Calculated properties

Crystal, Space group, Case, Method, Result
magnesium rhodium platinum boride MgRh₂PtB, "P4/mmm, #123", "Ga_B, 1 of 8 replaced", r²SCAN, substitution energy 1.66 eV
Ag3BiSe4, P-43m, -, N12, volume 27.9 Å³/atom
Heusler MnCo₂Sn, -, "Pb_Sn, 1 of 8 replaced", PBEsol, density of states within about 0.4 eV of the Fermi level 0.460 states/eV per atom; spin polarisation near the Fermi level 46.07 %; net spin moment of the cell 40.21 μB; largest spin moment on one atom 3.176 μB
CdPbAsSb, "Cc, #9", -, r²SCAN, density of states within about 0.4 eV of the Fermi level 0.125 states/eV per atom